First-principles data

TaAs2 (I4/mmm, no. 139) was studied in PBEsol, where its direction-averaged ρλ equals 7.531 10⁻¹⁶ Ω m², its basal-plane ρλ equals 7.487 10⁻¹⁶ Ω m², its out-of-plane (c-axis) ρλ product equals 7.622 10⁻¹⁶ Ω m², its VRH Poisson's ratio equals 0.259, its polycrystalline longitudinal sound velocity equals 5.024 km/s and its isotropic aggregate V_S equals 2.867 km/s.
Within LDA, RbMgScN2 (P-4m2, no. 115) (remark: without LO-TO splitting) is found to have an ω_max(Γ) of 520 1/cm.
Within PBEsol, AlGa3N4 (P-43m) (on the lattice of Sc3AlN4) is found to have a ⟨d_NN⟩ of 2.028 Å and a ⟨d⟩ from the Ga site to its 4 NNs of 2.064 Å.
Within PBE, BeEr3CrS7 (P63, no. 173) is found to have a cell volume per atom of 19.5 Å³ per atom.
NbNBr (Pmn21, no. 31) (+0.5% axial strain in the [100] direction) was studied in r2SCAN, where its calculated bandgap equals 0.00 eV.
RuCo3Si8 (Cmmm) was studied in PET-OMat-S (machine-learned potential) (remark: without LO-TO splitting), where its ω_max(Γ) equals 347 1/cm.
ThNiPb (P-62m, no. 189) was studied in AM05, where its density of states N(E) averaged over approximately E_F ± 0.2 eV equals 0.803 states/eV per atom.
InNO4 (P3221, no. 154) (-3% [11-20] uniaxial strain, lateral dimensions fixed) was studied in PBE (remark: doubtful), where its m_h* (harmonic average over directions) equals 6.830 m₀.
Within LDA, Ag3CuCl2Br2 (R-3m) is found to have a ΔH_f of -0.58 eV atom⁻¹.
Within PBE, Al5N2PAs2 (R3m) (-1.6% uniaxial strain along [0001]) is found to have a mean lateral strain ε_lat of 0.464 %.
Within HSE06, Ti2VS4Se2 (P3m1, no. 156) (-3% biaxial strain parallel to (0001)) is found to have a magnetic moment of 0.11 Bohr magnetons per atom.
Mg2ZnSTe2 (P3m1, no. 156) was studied in PET-OMat-S (machine-learned potential), where its C44 equals 11.97 GPa, its VRH Poisson's ratio equals 0.347, its polycrystalline longitudinal sound velocity equals 3.868 km/s, its isotropic aggregate V_S equals 1.872 km/s and its θ_D from elastic constants equals 203.2 K.
Sr2ZrTiO6 (I4/m, no. 87) was studied in PBEsol, where its cell volume per atom equals 12.8 Å³ per atom.
3R-CuInO2 (-3% axial strain in the [0001] direction) was studied in PBE, where its lowest ω_opt(Γ) (< 0 if imaginary) equals 119.8 1/cm.
Within r2SCAN, AlYO3 (P3m1, no. 156) is found to have a calculated smallest direct gap of 3.781 eV.
Y3C2I (P-3m1, no. 164) was studied in GW (G0W0@LDA), where its calculated bandgap equals 0.70 eV.